Calculated properties

Formula & Symmetry & Functional & Result \\
\hline
Na3Li2Bi4 & I4/mmm & r2SCAN+rVV10 & mean atomic volume 25.4 A^3/atom \\
Al₂Zn₇Cu₉Li & R3m, #160 & GGA-PBEsol & mean atomic volume 12.4 A^3/atom \\
Rb₂SrTe₂O₆ & R-3, #148 & GGA-PBEsol & magnetization M 0.00 μ_B/atom \\
Ru3GaSiP & P212121 & r²SCAN & mean atomic volume 13.5 A^3/atom \\